First-principles data

- LiNaPb2Br5Cl in P1: GGA-PBEsol enthalpy of mixing ΔH_mix from the R3 end members LiNaPb2Cl6 and LiNaPb2Br6 0.267 meV/atom, directionally averaged hole effective mass (harmonic mean) 1.329 m₀
- ordered Li0.5Na0.5PbBr2Cl in P1: PBEsol+D3(BJ) (remark: doubtful: it includes the strain energy of another functional's geometry) enthalpy of mixing ΔH_mix from the R3 end members LiNaPb2Cl6 and LiNaPb2Br6 9.398 meV/atom